Formula & Symmetry & System & experiment & Theory & Remark & Result \\
\hline
PdPtTe2 & P-3m1 & (11-20) surface, 6.3 Å film & - & DFT (PBE) & - & density of states within about 0.2 eV of the Fermi level 0.429 states/eV per atom \\
rock-salt AgCl(001) surface & - & d_slab = 8.4 Å & bulk AgCl (Fm-3m): smallest direct gap 5.15 eV & DFT-LDA & - & calculated smallest direct gap 2.172 eV \\
In2AlGaO6 & R3 & - & - & MACE-MPA-0+D3(BJ) (machine-learned potential) & - & bulk modulus 174 GPa \\
EuRu4P12 & Im-3 & - & - & r2SCAN meta-GGA & doubtful & density of states within about 0.4 eV of the Fermi level 0.294 states/eV per atom; spin polarisation near the Fermi level 29.64 % \\
Ba2H6CoO6 & P21/c & Cr-on-Co substitution (CrCo), on 1 of 4 sublattice sites & - & DFT (PBE) & - & net spin moment of the cell 13 μB; largest spin moment on one atom 2.957 μB \\
brucite H2MgO2 & P-3m1 & - & a = 3.147, c = 4.769 Å (brucite), density 2360 kg/m³ (brucite, 288 K) & PBE+D3(BJ) & - & lattice constant a 3.149 Å; lattice constant c 4.590 Å; density 2.457 g/cm³; mean distance to the nearest neighbour 1.196 Å; mean distance from Mg to its 6 nearest neighbours 2.095 Å \\
Li2ClF & P4/mmm & - & - & r²SCAN+D3(BJ)-ATM & doubtful: the cell and its end members may not have kept one structure & energy of mixing from LiF and LiCl in the Fm-3m structure 197.1 meV/atom \\
ordered NiGe0.5Si0.5(010) surface & Pmc21 & d_slab = 16.9 Å & - & optB88-vdW & - & density of states within about 0.2 eV of the Fermi level 0.421 states/eV per atom \\
ordered Cd0.75Zn0.25S & P-43m & - & - & PBEsol+U & - & volume 23 Å³ per atom \\
Ta3Nb3C2N4 & C2 & - & - & BLYP & doubtful: it includes the strain energy of another functional's geometry & energy of formation -1.0 eV per atom \\
zinc-blende AlP & F-43m & (110) surface, 11.6 Å film & bulk AlP (F-43m): band gap 2.5 eV (0 K) & r²SCAN+D3(BJ) & - & calculated band gap 1.6 eV \\
RbWN2F & P4/mmm & - & - & r2SCAN meta-GGA & - & lattice constant a 3.959 Å; lattice constant c 4.382 Å \\
CrAsSe4 & P2/m & freestanding sheet, 1-layer-thick film & - & rev-vdW-DF2 & - & mean distance to the nearest neighbour 2.493 Å; height between the outermost atoms 3.012 Å; lattice constant a 3.454 Å; lattice constant b 6.406 Å \\
ordered InSe0.5S0.5 & P-3m1 & freestanding sheet, 1-layer-thick film & - & HSE06@PBE & - & calculated band gap 2.4 eV \\
ordered PbS0.5Se0.5(11-20) surface & R-3m & d_slab = 8.6 Å & - & DFT (PBE) & - & surface energy 0.2 J/m² \\
3R-MoSe2 & - & - & - & SevenNet-l3i5+D3(BJ) (machine-learned potential) & - & volume 20 Å³ per atom \\